Simulation summary

GaP (gallium monophosphide), Os-for-Ga substitution (OsGa), net magnetization 2 μB (q = -1), 3 μB (q = -2)
functional: r²SCAN
remark: the spin is unsure; such values missed their lab check
PL FWHM (0 K, hole capture, initial charge -2): 0.14 eV

the aqueous oxidation of the Si-Si bond of Si(OH)3-Si(GeH3)3 (a cluster model of SiGe) by H2O2, 3 further explicit waters, etchant at 1 mol/L, multistep oxidation
functional: ωB97M-V/SMD//B3LYP-D4
remark: this method missed its lab check; the change with temperature is unreliable
activation free energy at 80 °C (largest rise from the reactants or any earlier minimum): 110.6 kJ mol⁻¹
log10(k_Eyring/s⁻¹) per bond at 80 °C with 1 mol/L etchant: -3.5

monoclinic hafnium dioxide (P2_1/c), Ti-for-Hf substitution complexed with an O vacancy (TiHf–VO), 3-coordinate O site, mean O–Hf bond length 2.08 Å, spin-only moments 2 μB (charge 0) and 1 μB (charge -1), charge -1 in a higher-lying local minimum
functional: DD-r2SCAN
trap level E_t − E_v (0/1−): 5.02 eV
trap depth E_c − E_t (0/1−): 1.56 eV

amorphous In-Zn-O with In:Zn = 5:1, O atom (bonded to 4 In; 3.77 Å from the defect) at an O vacancy with one H 2.8 Å away (charge -1; as H on metal; the missing O was bonded to 2 In and 1 Zn; the metals nearest to the vacant site are In at 1.8 Å, Zn at 1.9 Å, In at 2.5 Å, Zn at 2.7 Å and In at 3.6 Å)
functional: r²SCAN
remark: not checked against measurements; a learned potential made the glass; it may ionize in a larger cell; metals trap two of the electrons, and in HSE06 such forms are almost never as stable as charge +1; without the cell's charged background, about 0.2 eV higher per unit of positive charge; with the core hole its sign may differ
initial-state chemical shift of the O 1s binding energy from its mean in the defect-free film: 0.01 eV
O 1s binding energy shift without final-state effects, relative to the same atom in the absence of the defect: 0.06 eV

substitution step from [TeO(H3SiO4)(OH)4]⁻ to [TeO(H3SiO4)2(OH)3]⁻ in water (H4SiO4 consumed, H2O released), ligand, in any protonation state: silicate
functional: PBE0-D3(BJ)/SMD//B3LYP-D4 with 12 explicit outer waters
remark: not checked against measurements, and ωB97M-V/SMD's mean absolute error on binding constants is 2.5 log units
common logarithm of the reaction equilibrium constant at 25 °C: 2.2

clean Mo(110), band of the antisymmetric C-H stretch of CH2 bonded to C and three Mo (one mode per cell) at the reacting site after the step ZnEt2 → ZnEt* + Et*, 1.1 nm² surface cell
functional: PBEsol
remark: not checked against measurements; the product may have lower forms
IR intensity per cell from the dynamic dipole normal to the surface: 0.0 km/mol

near-interface Si vacancy, HfO2/SiO2 on (110) Si, 0.6 Å into the Si from interface 4, the lower (110) face of Si against SiO2, at a site bonded to 1 O + 3 Si
functional: HISS
remark: one site in one model; the defect moves or rebonds away from this site; includes a wider rearrangement of the stack; not converged with the cell's size; the same calculation in HSE06 missed its lab check
U_eff (q = +1): -0.57 eV
U_eff (q = 0): 2.32 eV
U_eff (q = -1): -0.61 eV

GaSb (gallium(III) antimonide), Cu interstitial (Cu_i), N_defect = 1e20 cm^-3, charge state +1, free-carrier scattering omitted
functional: PBEsol (partly with r2SCAN force constants) + T-matrix and Boltzmann transport
remark: the same calculation in r2SCAN missed its lab check on dopants that give free carriers; the defect's scattering is probably a little low; the host's gap nearly or wholly closes in this functional
average rate of phonon scattering by defects at 0.5 THz from bond-stiffness changes alone: 0.018 ns⁻¹
average rate of phonon scattering by defects at 1 THz from bond-stiffness changes alone: 1.0 ns⁻¹
average rate of phonon scattering by defects at 1.5 THz from bond-stiffness changes alone: 27 ns⁻¹
average rate of phonon scattering by defects at 2 THz from bond-stiffness changes alone: 30 ns⁻¹
average rate of phonon scattering by defects at 3 THz from bond-stiffness changes alone: 22 ns⁻¹

a-In–Ga–Zn–O with cation ratio In:Ga:Zn = 4:1:1, O atom (bonded to 3 In; 3.10 Å from the defect) at an O vacancy holding one H (charge +1; as H on metal; the missing O was bonded to 4 In; nearest metals In at 2.1 Å, In at 2.3 Å, In at 2.5 Å, In at 2.6 Å and Ga at 3.3 Å)
functional: LAK on r2SCAN geometries
remark: such values missed their lab check; a learned potential made the glass
¹⁷O NMR quadrupolar coupling parameter C_Q: 5.57 MHz

a-SiO2 (1.4 free OH nm⁻²), etch step (*O)SiF3 + HF(g) + NH3(g) → *OH + NH3(g) + SiF4(g) (HF breaking the last Si-O back bond, with NH3 as the proton's relay; once the site has reacted with 2 HF), at the Si atom initially coordinated to three F at 1.56, 1.57 and 1.58 Å and one O at 1.59 Å, breaking the 1.59 Å bond, 1.45 nm² supercell
functional: HSE06-D3(BJ)//r2SCAN+rVV10 with a ωB97M-V cluster correction
remark: r2SCAN+rVV10 missed its lab check on barriers; a barrierless path may exist; a higher saddle may lie on the way; one patch of a glass that a learned potential made; one site of one small amorphous model; the product is barely a minimum; the saddle covers only a later part of the step; the saddle covers only part of the step; the surface is metastable, as it has a lower form
backward barrier from the surface-bound products: 0.01 eV

amorphous In-Ga-O with In:Ga = 1:2, In atom (bonded to 6 O; 2.91 Å from the defect) at interstitial H (charge +1; as a hydroxyl; nearest metals Ga at 2.3 Å, Ga at 2.5 Å, Ga at 2.6 Å, In at 2.8 Å and In at 2.9 Å)
functional: HSE06 on r2SCAN geometries
remark: such values missed their lab check, which had only other elements; a learned potential made the glass
¹¹⁵In quadrupole coupling C_Q (eQV_zz/h): 200 MHz

As-doped InP (F-43m, 6.1×10²⁰ cm⁻³, 3.12% of P sites substituted), regular array of uncharged dopant atoms, r2SCAN+rVV10-optimized cell of the undoped host, spin-orbit effects omitted
functional: LAK on r2SCAN geometries
remark: the same calculation in HSE06 missed its lab check
theoretical dopant-induced band-gap change ΔE_g between host-derived band edges: -0.017 eV

dimerized Si(100) (2×1) fully covered by NH2/H pairs, one per dimer, with the NH2 groups in line along one side of the row, O atom (in CH2O2; bonded to C, and to Si of the surface) of reacted HCOOH (inserted into a surface Si-Si bond), areal coverage of 0.85 per square nanometer
functional: HSE06 ΔSCF on r2SCAN+rVV10 geometries
remark: other products may be lower
O 1s binding energy (referenced to the vacuum level of the adsorbate-free surface, calibrated to one measured line): 535.88 eV

In2O3(111) (bixbyite, clean surface), C atom (bonded to 3 H and O) of intact adsorbed MeOH, areal coverage of 0.56 per square nanometer
functional: HSE06 ΔSCF on r2SCAN+rVV10 geometries
remark: not checked against measurements
C 1s BE shift referenced to C with 3 H and one O as bonded neighbours in methanol vapour: -0.49 eV

interstitial-type O defect near the interface of an orthorhombic Hf0.5Zr0.5O2(100) layer on non-crystalline SiO2, 1.2 Å into amorphous SiO2 from interface 1, bonded to 1 O + 1 Si at charge +2 and to 1 Hf + 1 Si at charge -2
functional: HSE06
remark: one site in one model; not converged with the cell's size; this method missed its lab check; includes rebonding
configuration coordinate displacement ΔQ for the 0/-2 transition: 20.3 amu^½ Å

a-InGaZnO4 cooled at a rate of 3 × 10¹² K/s, metal atom (of those within 4 Å) whose 1s level changes most at an O vacancy (charge +2)
functional: LAK on r2SCAN geometries
remark: such values missed their lab check, which had only other elements; a learned potential made the glass; some sites include a lasting rearrangement of the glass
¹¹⁵In C_Q magnitude (mean of the 3 sites with 6 O neighbors): 226 MHz